First-principles data

| Formula | Functional | Remark | E$_m$ of the substitutional Ca–Rh vacancy pair along [1$\bar{1}$0] [eV] | E$_m$ of the substitutional Ca–Rh vacancy pair along [33$\bar{2}$] [eV] |
|---|---|---|---|---|
| diffusion of Ca along the Σ11 (113)[1$\bar{1}$0] symmetric tilt GB in fcc Rh | DFT-r2SCAN | this method missed its lab check | 2.59 | 3.10 |